Computed values

Calculations on La2ZnIn2 (C2/m, No. 12) with r²SCAN yield a B_0 of 54 GPa.

Calculations on C13H15NO4 (P-1, No. 2) with r2SCAN+rVV10 yield a second-order elastic constant C44 of 1.6 GPa, a second-order elastic constant C55 of 6.5 GPa, a second-order elastic constant C66 of 4.8 GPa, a second-order elastic constant C14 of 0.1 GPa, a second-order elastic constant C15 of -0.3 GPa and a second-order elastic constant C16 of -2.1 GPa.

Calculations on Tl4Pu3TiS8 (R-3m, No. 166) with r2SCAN+rVV10 yield a mean net atomic charge of Tl from Bader analysis of 0.60 e, a mean net atomic charge of Pu from Bader analysis of 1.78 e, a mean net atomic charge of Ti from Bader analysis of 1.73 e and a mean net atomic charge of S from Bader analysis of -1.18 e.

With r²SCAN, we obtain for Ni2CoS3 (P3m1) a principal EFG component V_zz at the Co site of 1.75 ×10²¹ V/m², a η of the EFG at Co of 0.00, an abs(C_Q) for Co of 17.8 MHz and a highest ν_NQR(Co) of 3.81 MHz.

Calculations on Ca6Ag5Zn (Cmmm, No. 65) with r²SCAN yield a ħω_p of 5.67 eV, a √⟨v_F²⟩ of 6.35 ×10⁵ m/s, a λ × ρ_0 of 10.8 ×10⁻¹⁶ Ω m², a lowest plasma frequency ω_p of 5.56 eV, a ħω_p (max) of 5.75 eV and a ρ × λ (best axis) of 10.4 ×10⁻¹⁶ Ω m².

Calculations on CaGa2O4 (P21/c, No. 14) with r²SCAN yield a mean Ca Bader volume of 12.5 Å3, a mean Ga Bader volume of 8.8 Å3 and a mean O Bader volume of 15.6 Å3.

With r²SCAN, we obtain for K2FeC4O4 (Fddd, No. 70) a second-order elastic constant C11 of 45.5 GPa, a second-order elastic constant C12 of 22.2 GPa, a second-order elastic constant C13 of 20.6 GPa, a second-order elastic constant C22 of 29.3 GPa, a second-order elastic constant C23 of 15.8 GPa and a second-order elastic constant C33 of 27.5 GPa.

With r2SCAN+rVV10, we obtain for C12H11FeNO5S (P-1, No. 2) a mean N Bader volume of 11.5 Å3, a mean H Bader volume of 5.9 Å3, a mean Fe Bader volume of 8.3 Å3, a mean C Bader volume of 9.3 Å3, a mean O Bader volume of 16.8 Å3 and a mean S Bader volume of 27.7 Å3.

With r2SCAN+rVV10, we obtain for Na2Bi2PaSe6 (C2/m) a magnitude of the Pa spin magnetic moment with spin-orbit coupling of 0.89 μB and a total spin moment M_spin with spin–orbit coupling (SOC) of 0.92 μB per formula unit.

With r²SCAN, we obtain for La3Y3Au4 (Amm2) a nearest-neighbour bond length d(Y–Au) of 2.99 Å, a smallest gold–gold separation d_min of 3.08 Å and a nearest-neighbour bond length d(La–Au) of 3.15 Å.

With r²SCAN, we obtain for CuMnCr4S8 (F-43m) a B_0 of 93 GPa.

Calculations on VMnGa2 (P4/mmm, No. 123) with r²SCAN yield a mean net atomic charge of V from Bader analysis of 0.77 e, a mean net atomic charge of Mn from Bader analysis of 0.22 e and a mean net atomic charge of Ga from Bader analysis of -0.49 e.